Calculated properties

According to r2SCAN+rVV10 shifted to the HSE06 gap, orthorhombic K2MnS2 (Ibam) has a n(0) of 1.96, a high-frequency relative permittivity of 3.85, a 589 nm refractive index of 2.04, a Δn(λ → ∞) of 0.116, a Δn at 589 nm of 0.142 and a νd of 16.
At the r2SCAN+rVV10 shifted to the HSE06 gap level, orthorhombic AgPdSbSe3 (P212121) shows a n(0) of 3.99, a high-frequency relative permittivity of 15.9, a 589 nm refractive index of 4.41, a Δn(λ → ∞) of 0.545, a Δn at 589 nm of 1.441 and a direct absorption edge (α = 1 μm⁻¹) of 1.22 eV.
At the r2SCAN+rVV10 shifted to the HSE06 gap level, tetragonal Cs2TaBr2Cl4 (I4/mmm) shows a n(0) of 1.91, a high-frequency relative permittivity of 3.65, a 589 nm refractive index of 1.76, a Δn(λ → ∞) of 0.081, a Δn at 589 nm of 0.062 and a direct absorption edge (α = 1 μm⁻¹) of 1.53 eV.
According to r2SCAN shifted to the HSE06 gap, Er2Ge2O7 (P41212) has a n(0) of 1.82, a high-frequency relative permittivity of 3.29, a 589 nm refractive index of 1.84, a Δn(λ → ∞) of 0.019, a Δn at 589 nm of 0.019 and a νd of 54. In experiments on Er2Ge2O7 (α), the refractive index is 1.89.